Simulation summary

According to PBEsol, wolframite-type NbFeO4 has a CBM effective mass of 2.70 m_0.